AgZnInSe₃ (010) surface in Cm, film 6.2 angstroms in thickness
functional: SevenNet-0 (machine-learned potential)
surface formation energy: 0.25 J/m²

Pd₅Ni₄ (010) surface in Immm, film 8.0 angstroms in thickness
functional: PBEsol
surface formation energy: 2.27 J/m²

L12 NbRu₃ (311) surface, film 4.6 angstroms in thickness
functional: PBEsol
surface formation energy: 3.11 J/m²

BeCdSe₂ (010) surface in Pmc2₁, film 7.0 angstroms in thickness
functional: r2SCAN
surface formation energy: 0.43 J/m²

Cd₅S₂Se₃ (100) surface in C2, film 18.9 angstroms in thickness
functional: MACE-MPA-0 (machine-learned potential)
surface formation energy: 0.56 J/m²

CaSc4Pd5 in P4/mmm, (110) surface, 9.4 Å film
functional: r2SCAN
surface formation energy: 1.17 J/m²

CoB (110) surface in I4₁/amd, film 4.1 angstroms in thickness
functional: PBEsol
surface formation energy: 2.42 J/m²

LaFe₂Si (112̄0) surface in R3̄m, film 8.1 angstroms in thickness
functional: HSE06
remark: doubtful: it includes the strain energy of another functional's geometry
surface formation energy: 1.23 J/m²

MgB₄ (001) surface in Pnma, film 3.7 angstroms in thickness
functional: LDA
remark: doubtful: it includes the strain energy of another functional's geometry
surface formation energy: 2.36 J/m²

RhPt₄ (110) surface in I4/m, film 4.4 angstroms in thickness
functional: r2SCAN
surface formation energy: 2.28 J/m²

La₂Ir (101̄0) surface in P3̄m1, film 7.3 angstroms in thickness
functional: vdW-DF
surface formation energy: 1.03 J/m²

WPt₁₂ (001) surface in Im3̄, film 7.4 angstroms in thickness
functional: BLYP
remark: doubtful: it includes the strain energy of another functional's geometry
surface formation energy: 1.18 J/m²

ZrHgS₂ (112̄0) surface in R3̄m, film 7.2 angstroms in thickness
functional: r2SCAN
surface formation energy: 0.57 J/m²

Ca2AgAuAs2 in P-6m2, (11-20) surface, 4.4 Å film
functional: LDA
remark: doubtful: it includes the strain energy of another functional's geometry
surface formation energy: 1.09 J/m²

AgCuAu₂Sn₂ (001) surface in Immm, film 13.5 angstroms in thickness
functional: PET-OMat-S (machine-learned potential)
surface formation energy: 0.54 J/m²

Zr₃Ti₂Ag (110) surface in P4/mmm, film 10.8 angstroms in thickness
functional: HSE06
remark: doubtful: it includes the strain energy of another functional's geometry
surface formation energy: 1.63 J/m²

Sc₂Cu₂Zn₃ (100) surface in C2/m, film 4.2 angstroms in thickness
functional: r²SCAN+D3(BJ)
surface formation energy: 1.71 J/m²

MgSc₂Au₂ (100) surface in P4/mbm, film 15.3 angstroms in thickness
functional: PET-OMat-S (machine-learned potential)
surface formation energy: 1.33 J/m²

CaZnGa3 in I-4m2, (100) surface, 4.2 Å film
functional: r²SCAN+D4
surface formation energy: 1.06 J/m²

Sc₆NiGa₅ (010) surface in Cmmm, film 6.9 angstroms in thickness
functional: PBEsol
surface formation energy: 1.35 J/m²

La₂NiGa₁₀ (101) surface in I4/mmm, film 4.2 angstroms in thickness
functional: PBEsol
surface formation energy: 1.08 J/m²

NaBeP (100) surface in P4/nmm, film 7.5 angstroms in thickness
functional: vdW-DF3-opt1
surface formation energy: 0.71 J/m²

KLi₂F₃ (100) surface in I4/mmm, film 7.5 angstroms in thickness
functional: r2SCAN
surface formation energy: 0.50 J/m²

Zn₂NI (001) surface in Pnma, film 11.8 angstroms in thickness
functional: PBEsol
surface formation energy: 0.74 J/m²